Te on Si's site next to a vacancy of Si in diamond cubic Si (Fd-3m) (charge +1, spin 1/2, about Cs symmetry, nucleus: Te with 3 Si at 2.59 to 2.60 Å, part of the defect, 3.74 Å from the atom with the most spin) was studied in hybrid DFT (HSE06), where its atomic spin population (Voronoi partitioning) equals 0.012 electrons, its spin-up minus spin-down s occupation in the atom's PAW sphere equals 0.002 electrons, its integrated p spin density inside the atomic PAW sphere equals -0.001 electrons and its atomic d spin population ρ_d (PAW sphere) equals 0.003 electrons.